DFT results

DFT (r2SCAN) run on ZnBeMg4S4Se2 (space group #38) (remark: doubtful: it includes the strain energy of another functional's geometry) finished: mixing energy relative to Mg2ZnS2Se and Mg2BeS2Se in the I4mm structure = 1.142 meV atom⁻¹